DFT results

| compound | symmetry | case | method | DOS within ~0.4 eV of E_F [states/eV per atom] |
|---|---|---|---|---|
| Zr3GaO | Cmcm, orthorhombic | - | r2SCAN+D3(BJ)+SOC | 0.513 |
| CaPdAlSi2 | I-4m2, tetragonal | substitutional arsenic on the silicon site, on 1 of 18 sublattice sites | TM | 0.225 |